DFT results

r2SCAN+rVV10 gives BaUS3 (space group Pnma) a theoretical density of 5.58 g cm⁻³, a formation energy with respect to competing phases of 12 meV per atom and a cohesive energy of 5.60 eV per atom. Experimentally, it has a density of 5.6 g/cm³ (GdFeO3 type, X-ray density, X-ray powder diffraction).